Simulation summary

Task: estimate the r2SCAN result for a neutral barium vacancy in Au4 Ba2 Ga3 Sn1 (P4̄m2) (30-atom supercell, elemental reference states).
Answer: energy of formation 3.40 eV

Task: estimate the PBEsol result for Sn substituting for Zn in LaAu4ZnAl2 (R-3m) (1 in 4) (remark: doubtful).
Answer: substitution energy 0.95 eV

Q: What does r2SCAN give for Al2 C8 Hf1 Ta4 Zr1 (P1)?
A: The atomic volume is 11.2 Å^3/atom.

Q: What does LDA give for the (100) surface of GaO (Immm) (9.8 Å film) (remark: doubtful: it includes the strain energy of another functional's geometry)?
A: The surface formation energy is 1.19 J m-2.

Q: What does HSE06 give for Cd substituting for Al in RbAlC2O6 (R-3) (1 in 4) (remark: doubtful: it includes the strain energy of another functional's geometry)?
A: The substitution energy is 7.56 eV.

Q: What does GAM give for a (0001)-oriented surface of B1 La2 Pd6 (P3̄m1) (slab thickness = 21.2 Å) (remark: doubtful: it includes the strain energy of another functional's geometry)?
A: The surface formation energy is 0.77 J m-2.

Task: estimate the PET-MAD-S 1.6 (machine-learned potential) result for selenium-site tellurium (next to 1 Ca and 3 Mo) in Ca1 Mo6 Se8 (R3̄) (substituted fraction x = 1/16).
Answer: substitution energy 0.90 eV

Q: What does PBEsol give for the (010) surface of Ag5Cu (Cm) (4.2 Å film)?
A: The surface formation energy is 1.21 J m-2.

Q: What does r²SCAN+SOC give for iridium-site palladium in Ca1 Ir4 Si4 Zr1 (P4/mmm) (substituted fraction x = 1/12)?
A: The average DOS within approximately ±0.4 eV of the Fermi level is 0.305 states/eV per atom.

Q: What does vdW-DF-C09 give for W substituting for Cr in Cu4CrSe4 (I-42m) (1 in 4) (remark: doubtful: it includes the strain energy of another functional's geometry)?
A: The substitution energy is 1.25 eV.

Q: What does PBEsol give for strontium-site magnesium in As1 Pd2 Pt1 Sr1 (C2/m) (substituted fraction x = 1/6)?
A: The substitution energy is 1.46 eV.

Task: estimate the HSE06 result for a (112̄0)-oriented surface of Be1 Se2 Te1 Zn2 (P3m1) (slab thickness = 6.0 Å).
Answer: surface formation energy 0.40 J m-2

Q: What does HISS give for a (010)-oriented surface of Cd3 Se2 Te3 Zn2 (Imm2) (slab thickness = 8.7 Å)?
A: The calculated bandgap is 2.30 eV.

Task: estimate the SevenNet-0 (machine-learned potential) result for Cs2Rb2HgBi2 (R-3m).
Answer: atomic volume 59.4 Å^3/atom

Task: estimate the LDA result for Cs1 Li1 Pb1 Se2 (C2/m).
Answer: hole effective mass (harmonic mean over directions) 1.541 mₑ

Q: What does BEEF-vdW give for monoclinic Gd₂SiO₅?
A: The largest local spin magnetic moment μ_spin is 6.765 Bohr magnetons.

Q: What does BEEF-vdW give for Ag1 Cu6 Ga1 (Amm2)?
A: The average DOS within approximately ±0.4 eV of the Fermi level is 0.264 states/eV per atom.

Task: estimate the PBEsol result for Ag3 K1 S2 Se2 Zr1 (Cmm2).
Answer: formation energy -0.76 eV/atom

Task: estimate the v2-sregTM result for a (110)-oriented surface of Ir1 Ni1 Sc1 Y1 (F4̄3m) (slab thickness = 4.6 Å).
Answer: average DOS within approximately ±0.2 eV of the Fermi level 0.748 states/eV per atom

Q: What does r²SCAN+D3(BJ)-ATM give for oxygen-site sulfur (6-fold site) in Ac2 O3 (P3̄m1) (substituted fraction x = 1/27)?
A: The substitution energy is 2.03 eV.

Task: estimate the r2SCAN result for the (110) surface of In2MnZr2Se6 (C2/m) (10.9 Å film).
Answer: electron affinity χ 4.33 eV

Task: estimate the MS0 result for a (100)-oriented surface of Ag1 Ba2 O6 Sb1 (I4/m) (slab thickness = 8.4 Å).
Answer: calculated Eg^dir 0.678 eV

Q: What does PBEsol give for a neutral cobalt vacancy in Co1 Ni2 W1 (I4̄m2) (32-atom supercell, elemental reference states)?
A: The energy of formation is 2.24 eV.

Q: What does PET-OMat-S (machine-learned potential) give for Bi5 Sb3 Sc10 Te2 (Amm2)?
A: The bulk elastic modulus is 60 GPa.

Q: What does rVV10 give for a two-dimensional (2D) nanosheet of Nb1 S3 Se1 W1 (Pm) (number of layers: 2) (remark: doubtful)?
A: The work function is 5.73 eV.

Q: What does r2SCAN give for a (110)-oriented surface of Ag1 Al3 Ni2 (P4/mmm) (slab thickness = 4.1 Å)?
A: The work function is 4.58 eV.

Q: What does r²SCAN+D3(BJ) give for magnesium-site bismuth (site 1 of 3) in Cd1 Mg3 S6 Zn2 (Cm) (substituted fraction x = 1/9)?
A: The total magnetic moment per cell is 1 Bohr magnetons and the largest local spin magnetic moment μ_spin is 0.299 Bohr magnetons.

Q: What does DD-PBE0+SOC give for Ca substituting for Sr in SrSiO3 (Pm-3m) (1 in 8)?
A: The calculated widest gap in the density of states around EF is 5.848 eV and the calculated HOMO-LUMO gap is 5.848 eV.

Task: estimate the PBEsol+SOC result for a (110)-oriented surface of Au1 Ni2 Pt3 (P4/mmm) (slab thickness = 3.9 Å).
Answer: magnetic moment per atom 0.37 μB/atom

Q: What does PBEsol give for a thin (112̄0)-oriented layer of Ca2 F2 S1 (around 10 Å in thickness, indices relative to the ordered structure's axes, outermost Ca exchanged for Sr)?
A: The average nearest-neighbor distance ⟨dNN⟩ is 2.425 angstrom, the height difference Δz between the highest and lowest atoms is 8.086 angstrom and the substituent–host NN distance in the slab is 2.335 angstrom.

Task: estimate the HSE06 result for Hf6AgSb2 (P-62m).
Answer: average DOS within approximately ±0.2 eV of the Fermi level 0.481 states/eV per atom

Q: What does HISS give for Pb3 S3 Se2 Sn2 (I4mm)?
A: The calculated bandgap is 0.52 eV.